Task: estimate the DFT (r2SCAN) result for an O atom (bonded to 2 In, 1 Ga and 1 Zn; 2.45 Å from the defect) at an O vacancy holding one H (charge -1; as H on metal; the missing O was bonded to 3 In; nearest metals In at 1.9 Å, In at 2.0 Å, In at 2.2 Å, Zn at 3.0 Å and In at 3.1 Å) in amorphous InGaZnO4 (remark: not checked against measurements; a learned potential made the glass; it may ionize in a larger cell; metals trap two of the electrons, and in HSE06 such forms are almost never as stable as charge +1; without the cell's charged background, about 0.2 eV higher per unit of positive charge; with the core hole its sign may differ).
Answer: initial-state O 1s binding energy relative to the average for oxygen in the defect-free film 0.15 eV and ΔEB(O 1s, initial state) with respect to the same site in the defect-free cell -0.20 eV

Q: What does DFT (r2SCAN) give for an O atom (bonded to 2 In, 1 Ga and 1 Zn; 2.79 Å from the defect) at interstitial H (charge +1; as a hydroxyl; nearest metals Zn at 2.6 Å, In at 2.8 Å, Zn at 2.8 Å, In at 2.9 Å and Ga at 3.0 Å) in amorphous mixed oxide of indium, gallium and zinc in the atomic proportions 5:1:3 (remark: not checked against measurements; a learned potential made the glass; includes a lasting rearrangement of the glass; without the cell's charged background, about 0.2 eV higher per unit of positive charge; with the core hole its sign may differ)?
A: The initial-state O 1s binding energy relative to the average for oxygen in the defect-free film is 0.06 eV and the ΔEB(O 1s, initial state) with respect to the same site in the defect-free cell is -0.02 eV.

Q: What does DFT (r2SCAN) give for an O atom (bonded to 1 In and 2 Ga; 2.62 Å from the defect) at an O vacancy (charge +2; the missing O was bonded to 1 In and 2 Ga; nearest metals Ga at 2.1 Å, Ga at 2.3 Å, Ga at 2.5 Å, In at 2.9 Å and Ga at 2.9 Å) in amorphous In-Ga-Zn oxide (In:Ga:Zn = 1:4:1) (remark: not checked against measurements; a learned potential made the glass; without the cell's charged background, about 0.2 eV higher per unit of positive charge; with the core hole its sign may differ)?
A: The initial-state O 1s binding energy relative to the average for oxygen in the defect-free film is 0.04 eV and the ΔEB(O 1s, initial state) with respect to the same site in the defect-free cell is 0.28 eV.

Task: estimate the DFT (r2SCAN) result for an O atom (bonded to 1 In and 2 Ga; 2.97 Å from the defect) at interstitial H (charge +1; as a hydroxyl; nearest metals Ga at 2.4 Å, Ga at 2.5 Å, In at 2.7 Å, Ga at 2.8 Å and Ga at 3.0 Å) in amorphous indium gallium oxide with an atomic In:Ga ratio of 1:5 (remark: not checked against measurements; a learned potential made the glass; without the cell's charged background, about 0.2 eV higher per unit of positive charge; with the core hole its sign may differ).
Answer: initial-state O 1s binding energy relative to the average for oxygen in the defect-free film 0.09 eV and ΔEB(O 1s, initial state) with respect to the same site in the defect-free cell 0.00 eV